Computed values

| Compound | Space group | Theory | Remark | Formation energy [eV per atom] |
|---|---|---|---|---|
| Mg2CdZnTe4 | Pmm2 | r2SCAN meta-GGA | - | -0.8 |
| HfIr7 | Fm-3m | MACE-MPA-0 (machine-learned potential) | - | -0.4 |
| Sc2CuGa | P4/mmm | HSE06 hybrid DFT | doubtful: it includes the strain energy of another functional's geometry | -0.5 |
| SrMgCu2Ga2 | P-3m1 | DFT (PBEsol) | - | -0.3 |
| BaMg2In2 | I4/mmm | HSE06 hybrid DFT | - | -0.4 |
| MgRh5 | R32 | HSE06 hybrid DFT | - | -0.2 |
| ZnCdSe2 | P4/mmm | BEEF-vdW | - | -0.4 |
| Cs2Al2P2S | C2/m | HSE06 hybrid DFT | - | -0.9 |
| Ca3FeNb2O9 | P-3m1 | DFT (PBEsol) | - | -2.6 |
| K2ThI6 | P-31m | rVV10 | - | -1.7 |
| Mg3Te2S | Cc | r2SCAN meta-GGA | - | -1.2 |
| GaBiTe2 | R-3m | MS2 | - | -0.2 |
| InHf2Ti | P4/mmm | mBEEF | - | -0.1 |
| CsTlSnCl5Br | Imm2 | r2SCAN+SOC | - | -1.5 |
| Ga4AlSb5 | Imm2 | PET-OMAD-S (machine-learned potential) | - | -0.1 |
| ZrInSb2 | Amm2 | SCAN | doubtful: it includes the strain energy of another functional's geometry | -0.4 |
| Ga4AlN2As3 | R3m | DFT (PBEsol) | - | -0.2 |
| TiPt4Al | Cmmm | r2SCAN meta-GGA | - | -0.9 |
| SrAgPdSi2 | I-4m2 | HSE06 hybrid DFT | - | -0.5 |
| SnGeO4 | I-4m2 | r2SCAN meta-GGA | - | -1.7 |
| TiRuNiAl | F-43m | r2SCAN meta-GGA | - | -0.7 |
| Ti4SiC2S | P-6m2 | AM05 | - | -1.1 |
| RbPtO6Cl | P312 | r2SCAN+D3(BJ)-ATM | - | -0.3 |
| NaLiAgP | F-43m | PBEsol+D3(BJ) | - | -0.3 |